Simulation summary

Task: estimate the PBEsol (partly with r²SCAN force constants) + T-matrix and Boltzmann transport result for F on C's site in C (space group Fd-3m) (charge +1, no free-carrier scattering, 1e20 defects/cm³) (remark: the same calculation in r2SCAN missed its lab check on dopants that give free carriers; from a small supercell, whose images affect the defect strongly).
Answer: phononic thermal conductivity kph at 200 K 1220 W/m-K, phononic thermal conductivity kph at 400 K 559 W/m-K and phononic thermal conductivity kph at 600 K 462 W/m-K

Task: estimate the harmonic transition-state theory on r²SCAN+rVV10//rev-vdW-DF2 result for the reaction NH* + O* → OH* + N* on Ru/Si-terminated CsCl-type RuSi(110) (remark: the same calculation in rev-vdW-DF2 missed its lab check on barriers).
Answer: log10 of the forward rate constant in s⁻¹ at 200 °C, per site at unit coverages -1.0, log10 of the forward rate constant in s⁻¹ at 300 °C, per site at unit coverages 1.5, log10 of the forward rate constant in s⁻¹ at 400 °C, per site at unit coverages 3.3 and log10 of the reverse reaction rate per site in s⁻¹ at unit coverages and 300 °C 7.7

Task: estimate the RPBE result for a 4-atom Ir cluster on bare RuAl(110) (unreacted with the surface) (remark: the same calculation in r2SCAN+rVV10 missed its lab check; a larger cell may hold a lower, longer shape).
Answer: energy of the heaped or upright form less the flat-lying form 1.14 eV

Task: estimate the r²SCAN+rVV10 result for zirconium-alloyed rutile TiO2 containing 6 Zr in place of Ti per 8 formula units (one quasirandom arrangement, vanishing stress tensor, sp. gr. Cm, ideal rutile crystal axes labeled so that a ≤ b) (remark: this method missed its lab check; the cell is polar, so this may be a frozen ferroelectric's response; undoped rutile TiO2 comes out much too soft).
Answer: ω_soft (E ∥ a) 169 1/cm, soft-mode frequency along the b axis 169 1/cm, soft phonon frequency for polarization along c 262 1/cm, soft-mode share of the a-axis lattice permittivity 0.36, relative weight of the soft mode in the phonon part of the permittivity (E ∥ b) 0.36 and soft-mode share of the c-axis lattice permittivity 0.62